ScCoGa5 (P4/mmm, #123), (001)-oriented surface, spin-restricted | r²SCAN | γ_surf 1.2 J m-2
BaCoO2 (Cmcm), (010) surface | PET-MAD, on structures that it relaxed and DFT didn't (remark: on (010), next to Ba, Co and O) | MLIP energy of adjacent coadsorbed H2 fragments (MLIP-relaxed structures) 0.30 eV
Pb3Se4 (R-3m, #166), (0001)-oriented surface | r²SCAN+rVV10 | vacuum work function 6.0 eV
ZnAlAsS (Pmn2_1, #31) | r²SCAN+rVV10 | bulk modulus K 77 GPa